Simulation summary

CaDy3Ni6O2P6 [P4mm, #99] was studied in r2SCAN, where its V/N equals 14 Å^3/atom.